α-alumina, C substituting for O complexed with La substituting for Al, charge -1, spin 1/2, about C1 symmetry, nucleus: C with 3 Al at 1.89 to 1.96 Å and 1 La at 2.32 Å, part of the defect and with the most spin
functional: HSE06
smallest-magnitude principal value of the ¹³C hyperfine tensor: -23.8 MHz
¹³C hyperfine principal value A2 (intermediate in magnitude): -24.1 MHz
largest-magnitude principal value of the ¹³C hyperfine tensor: 171 MHz
core-polarization contribution to the ¹³C isotropic hyperfine coupling constant: -73.3 MHz

Zr–O bond cleavage in Zr(OH)3-OZr(OH)3 (a cluster model of ZrO2) by HF2⁻ in aqueous solution, 4 added explicit waters, c(etchant) = 1 mol/L, via initial addition of the new group to the metal
functional: r2SCAN-D4/SMD//B3LYP-D4
remark: this method missed its lab check; includes the metal's uptake of water; the metal may hold too few waters; forms with a further bridge, which can be much lower, were left out
G(product complex) − G(separated reactants) at 25 °C: -134.4 kJ/mol

TaCl5 adsorbed on bare Ta(110), coverage 0.81 per nm², reacted: split into TaCl3 (on Ta) and 2 × Cl (on Ta), 2 Ta-Cl bonds opened
functional: vdW-DF2
remark: the same calculation in r2SCAN+rVV10 missed its lab check; other products may be lower
adsorption energy with surface reaction, referenced to the gas-phase molecule (exothermic negative): -3.98 eV

hydroxyl-covered (0001) facet of hexagonal-phase La2O3 (10.0 OH/nm²), band of the rock of CH3 bonded to Si (mixed with the antisymmetric Si-C stretch of CH3 bonded to Si; the lower in wavenumber of 2 such; 2 modes per cell) at the reacting site after the step O-H* + SiMe3(NMe2) → O-SiMe3* + HNMe2, A_cell = 1.2 nm²
functional: rev-vdW-DF2
remark: such values missed their lab check in r2SCAN+rVV10; one of several forms of this termination; the product may have lower forms
intensity-weighted band center in the harmonic approximation: 731 cm-1

gaseous AlCl2(OH2), name: aquadichloroaluminium
functional: binary-encounter-Bethe (BEB) theory on Hartree-Fock orbitals with an ωB97M-V threshold
remark: this method missed its lab check
maximum total electron ionization cross section σ_max: 11.5 Å²

GeSe2 in non-crystalline form, reaction Se-Se + CH3OH → Se-OCH3 + H-Se of one molecule with one Se-Se bond, mean from a sample of 3 typical bonds
functional: PBE0-D3(BJ) on r2SCAN+rVV10 geometries
remark: barely checked against measurements; a learned potential made the glass; probably about 0.2 eV too low, to judge by coupled cluster on molecules
activation energy relative to the molecule's lowest-energy state next to the bond: 2.58 eV

HI* → H* + I* on Co/Si-terminated CoSi2(110)
functional: harmonic transition-state theory on r2SCAN+rVV10//rev-vdW-DF2
remark: the same calculation in rev-vdW-DF2 missed its lab check on barriers
decadic logarithm of the forward rate coefficient in s⁻¹ at 200 °C: 12.1
decadic logarithm of the forward rate coefficient in s⁻¹ at 300 °C: 12.2
decadic logarithm of the forward rate coefficient in s⁻¹ at 400 °C: 12.3
lg(k_rev/s⁻¹) at 300 °C, site-normalised, unit coverages: -0.3
log10 of the reactive sticking probability at 300 °C: 0.0

a single Pd adatom on Cu(110)
functional: transition-state theory on PBEsol with r2SCAN+rVV10's prefactor
remark: the same calculation in r2SCAN+rVV10 missed its lab check on barriers; the prefactor is assumed, and may be tenfold off
rate constant kex(25 °C) per path for exchange with a surface atom: 270000 s⁻¹
rate constant kex(100 °C) per path for exchange with a surface atom: 6.5e+06 s⁻¹
rate constant kex(250 °C) per path for exchange with a surface atom: 2.5e+08 s⁻¹
rate constant kex(400 °C) per path for exchange with a surface atom: 1.8e+09 s⁻¹

CO adsorbed on GaN(10-10), with one OH on each top Ga and one H on each top N, coverage 1.01 per nm², intact
functional: rev-vdW-DF2//r2SCAN+rVV10
remark: not checked against measurements; at best metastable, as a reacted form is lower in r2SCAN+rVV10
adsorbate binding energy Eb (more negative = stronger binding): -0.18 eV

amorphous InGaO_x (In/Ga = 1/2), O atom (bonded to 1 In and 3 Ga; 2.75 Å from the defect) at an O vacancy holding two H (charge +2; as one H on metal and a hydroxyl; the missing O was bonded to 1 In and 2 Ga; nearest metals Ga at 1.9 Å, In at 2.2 Å, Ga at 2.5 Å, Ga at 2.8 Å and Ga at 3.6 Å)
functional: HSE06 on r2SCAN geometries
remark: such values missed their lab check; a learned potential made the glass
NQCC C_Q for ¹⁷O: 2.15 MHz

MgZnO2 (Pmc21) with Hf on 3.12% of the Mg sites (6.6×10²⁰ cm⁻³), ordered alloy, periodic array of neutral dopants, at the undoped r2SCAN lattice, no spin-orbit coupling
functional: r2SCAN
remark: not checked against measurements
mean height above the valence-band top of the Hf d level resonant with the conduction band: 5.55 eV
E_bottom(Hf d level in CB) − EV: 5.29 eV
Hf d-level top in the CB (relative to VBM): 6.40 eV
Hf d-level filling in the conduction band: 0.0 %
weight on the Hf site of the Hf d level in the CB: 53 %

zincblende Ge0.5Si0.5, Fe substituting for Si, modeled as ordered, net defect charge -2 e, N↑ − N↓ = 4
functional: PBEsol (partly with r2SCAN force constants) + T-matrix
remark: not checked against measurements; leaves out scattering by the defect's spin or reorientation; the real, disordered material conducts heat much less well; sensitive to a small gap between the defect's levels
lowest phonon scattering resonance frequency (sharp or broad) from phase-shift analysis: 1.7 THz

zincblende aluminum phosphide in F-43m, Ba substituting for Al
functional: DD-RSH-CAM
remark: this method missed its lab check on levels
PL FWHM (300 K, hole capture, initial charge -1): 0.32 eV

monoclinic gallium oxide, Ir substituting for Ga, charge +2, spin 1, on the Ga site with 6 O at a mean 2.00 Å, about Cs symmetry, nucleus: O with 1 Ir at 1.93 Å and 3 Ga at 1.94 to 2.22 Å, 1.93 Å from the atom with the most spin
functional: r2SCAN on HSE06 geometries
remark: in a test radical the isotropic part was over 25% off the all-electron value
a_iso(¹⁷O): -7.19 MHz
anisotropic ¹⁷O hyperfine coupling constant b (A∥ = a + 2b): 4.63 MHz

free-standing Hf0.5Zr0.5O2 slab (parent phase: tetragonal P42/nmc, orientation: (100), cation layers: 8), top and bottom each with 1 extra O as peroxide per 37 Å² cell, alternating atomic layers of Hf and Zr, (hkl) in the 3.6 × 3.6 × 5.2 Å setting
functional: HSE06 on r2SCAN+rVV10 geometries
remark: not checked against measurements; it may have no barrier to the lower form; only metastable; the k-mesh can miss a band edge
higher of the two faces' vacuum levels minus the valence band edge energy: 7.12 eV
depth of the valence band maximum below the lower of the two surface vacuum levels: 7.09 eV
E_vac − E_CBM at the surface with the higher vacuum level: 2.18 eV
electron affinity of the surface with the lower vacuum level: 2.15 eV
theoretical band gap (counting any surface states): 4.94 eV

reaction Si3H8* → SiH3SiH2* + SiH3* on Ru/Si-terminated CsCl-type RuSi(110) precovered with 2.1 tmm per nm², 0.97 nm² cell, tmm: trimethylenemethane
functional: RPBE//rev-vdW-DF2
remark: the barrier may be far too high, as the path may not begin at the reactant's lowest pose; the layer rearranges into a higher form than its reference, and a lower one may exist; the clean surface was searched harder than the layer
transition-state energy relative to that on the clean surface, both referenced to the gas phase: 1.28 eV